Simulation summary

Na2LaBiTeS3 (space group Pm), +1% axial strain along [001] at fixed cross-section by DFT-r2SCAN -> average nearest-neighbour interatomic distance 2.882 Å, minimum first-shell distance around Bi 2.812 Å, largest Bi–ligand distance in the first coordination shell 3.058 Å
Au2SbTe (space group P-6m2), at the lattice parameters of Cu2SbTe by DFT-r2SCAN -> average nearest-neighbour interatomic distance 2.681 Å, average of the 8 shortest interatomic distances from the Au site 2.722 Å
CsKSbF6 (space group P3m1), on the lattice of CsKBiF6 by DFT-PBEsol -> average nearest-neighbour interatomic distance 2.265 Å, average of the 6 shortest interatomic distances from the Sb site 2.050 Å
Rh2Cu3 (space group R-3m), on the lattice of Au2Cu3 by DFT-r2SCAN -> average nearest-neighbour interatomic distance 2.526 Å, average of the 13 shortest interatomic distances from the Rh site 2.790 Å
AgAcPH (space group P4/nmm), +1.2% shear strain between [100] and [001] by DFT-r2SCAN -> average nearest-neighbour interatomic distance 2.637 Å, minimum first-shell distance around H 2.582 Å, largest H–ligand distance in the first coordination shell 2.601 Å
GaAl2As2Bi (space group I-4m2), on the lattice of GaAl2As2Sb by DFT-r2SCAN -> average nearest-neighbour interatomic distance 2.501 Å, average of the 4 shortest interatomic distances from the Bi site 2.656 Å
HgPbSe2 (space group P-4m2), biaxially strained by +3% in the (110) plane, cell otherwise fixed by DFT-HSE06 -> average nearest-neighbour interatomic distance 2.821 Å, minimum first-shell distance around Se 2.758 Å, largest Se–ligand distance in the first coordination shell 3.011 Å
NiLi7 (space group Fm-3m), at the lattice parameters of NiAg7 by DFT-r2SCAN -> average nearest-neighbour interatomic distance 2.852 Å, average of the 12 shortest interatomic distances from the Li site 2.852 Å
GeSi7 (space group Cm), at the lattice parameters of SnSi7 by DFT-r2SCAN -> average nearest-neighbour interatomic distance 2.405 Å, average of the 4 shortest interatomic distances from the Ge site 2.442 Å
Y2NBi (space group P4/nmm), +2% biaxial strain in the (110) plane, other dimensions held by DFT-r2SCAN -> average nearest-neighbour interatomic distance 2.512 Å, minimum first-shell distance around Bi 3.215 Å, largest Bi–ligand distance in the first coordination shell 3.951 Å
TaAsO5 (space group P4/nmm), on the lattice of TaPO5 by DFT-HSE06 -> average nearest-neighbour interatomic distance 1.692 Å, average of the 4 shortest interatomic distances from the As site 1.646 Å
YZn4Ag (space group F-43m), at the lattice parameters of YPd4Ag by DFT-r2SCAN -> average nearest-neighbour interatomic distance 2.794 Å, average of the 6 shortest interatomic distances from the Zn site 2.646 Å
TaCo2As2 (space group P-3m1), at the lattice parameters of TaCo2P2 by DFT-r2SCAN -> average nearest-neighbour interatomic distance 2.235 Å, average of the 4 shortest interatomic distances from the As site 2.174 Å
Ta4C2PS (space group P-6m2), at the lattice parameters of V4C2PS by DFT-r2SCAN -> average nearest-neighbour interatomic distance 2.167 Å, average of the 3 shortest interatomic distances from the Ta site 2.093 Å
magnesium zirconate (space group R-3), at the lattice parameters of MgTiO3 by DFT-r2SCAN -> average nearest-neighbour interatomic distance 1.966 Å, average of the 6 shortest interatomic distances from the Zr site 2.069 Å
Na3TaSSe3 (space group R3m), at the lattice parameters of Ag3TaSSe3 by DFT-r2SCAN -> average nearest-neighbour interatomic distance 2.418 Å, average of the 4 shortest interatomic distances from the Na site 2.598 Å